formula  space group  system  functional  remark  result  lab value
ordered In0.75Al0.25Se  P3m1, #156  -  PBE+D3(BJ)  -  reciprocal of the direction-averaged inverse hole effective mass 0.213 m_e  -
ordered Sn0.5Si0.5O2  P2, #3  neutral vacancy on the O sublattice (site 4 of 6), periodic cell with 36 atoms  HSE06@PBE  -  theoretical largest energy gap near the Fermi level 4.400 eV; theoretical ε(lowest unoccupied) − ε(highest occupied) 4.400 eV  -
HfTiS4  P3m1  In substituting for Ti, 1 in 4  vdW-DF-cx  doubtful  net μ_spin per cell 0.146 Bohr magnetons; maximum spin magnetic moment on a single atom 0.016 Bohr magnetons  -
SnSi2Ge3(100)  I-4m2, #119  8.1 Å thick hydrogen-passivated film  PBE0@PBE  -  theoretical band gap 2.16 eV  -
Ge4Si3C(11-20)  R3m, #160  3.7 Å thick layer  PBEsol  -  specific surface energy 0.63 J/m^2  -
Ru2LaP2(101)  I4/mmm, #139  3.8 Å thick layer  PET-OMAD-S (machine-learned potential)  -  specific surface energy 1.66 J/m^2  -
TiMnAsSb(11-20)  P3m1, #156  5.6 Å thick layer  PBEsol  -  net magnetization 0.87 Bohr magnetons per atom  -
HgCd2S2Te(11-20)  P3m1, #156  4.3 Å thick layer  HSEsol  -  theoretical min. direct gap 2.570 eV  -
TiO2-II(010)  -  8.2 Å thick layer  PBE  doubtful: it includes the strain energy of another functional's geometry  specific surface energy 0.76 J/m^2  TiO2 (rutile, P42/mnm): mean surface energy = 2.2 J/m² (anhydrous surface)
W3Nb  Cmmm, #65  -  PBEsol  -  V/N 16.1 Å³/atom  -
ZrHf2S2Se2Te2  C2, #5  -  LDA  doubtful: it includes the strain energy of another functional's geometry  E_mix (ref. Hf3S2Se2Te2 and Zr3S2Se2Te2, both C2) 0.820 meV per atom  -
Sb3InGa2Se6Te3  -  2D form  SevenNet-l3i5+D3(BJ) (machine-learned potential)  -  ΔEf -0.26 eV atom⁻¹  -
Pt3Mg2O8(0001)  R-3m, #166  14.5 Å thick layer  PBEsol  -  specific surface energy 0.70 J/m^2  -
rock-salt ZrN  Fm-3m  (001) surface, 13.8 Å film  PBE  -  vacuum work function 2.29 eV  ZrN (Fm-3m): work function = 3.9 eV
monoclinic KO3Cl  P21/m  (010) surface, 11.2 Å film  PBEsol  -  electron affinity 1.63 eV  -
TiZrCaPbO6  I-4, #82  -  r2SCAN  -  V/N 12.7 Å³/atom  -
ZrHfS2Te2  Pm, #6  2D form, 2 monolayers  LDA  -  N(E) within ~0.2 eV of EF 0.216 states/eV per atom  -
TaAlO4(110)  C2/m, #12  3.6 Å thick layer  LDA  -  electron affinity 3.57 eV  -
Al2Ga3NP4  R3m, #160  substitutional S on the P site (site 3 of 4), doped with 6.25% sulfur  LDA  doubtful  net μ_spin per cell 0.011 Bohr magnetons; maximum spin magnetic moment on a single atom 0.001 Bohr magnetons  -
GaLi2  -  (010) surface slab, ~9 Å thick  r2SCAN+rVV10  -  vacuum work function 3.69 eV  -
PdCo2  Immm, #71  -  vdW-DF  -  theoretical band gap 0.00 eV  -
zinc-blende SnC(110)  -  7.1 Å thick hydrogen-passivated film  PBE+D3  -  ionization potential 4.59 eV  -
Ti3CN2  C2/m, #12  neutral N on the C site, relative to the pure elements, supercell of 30 atoms  PBEsol  -  defect formation energy -1.85 eV  -
rock-salt ScN(110)  Fm-3m, #225  15.8 Å thick layer  LDA  -  vacuum work function 3.58 eV  -